DFT results

CuCo$_{4}$Sm in P$\bar{6}$m2, (11$\bar{2}$1) facet
functional: DFT-r2SCAN
work function φ: 3.81 eV